DD-PBE0 on HSE06 geometries gives the Fe_Ga–B_Ga center in wurtzite GaN (space group P6_3mc) (charge -1, spin 2, about C1 symmetry, nucleus: Ga with 4 N at 1.91 to 1.97 Å, 3.23 Å from the atom with the most spin, mean of 2 alike) a quadrupole coupling eQVzz/h of ⁶⁹Ga of -12.5 MHz and a net spin on the atom (in its Voronoi cell) of 0.006 electrons.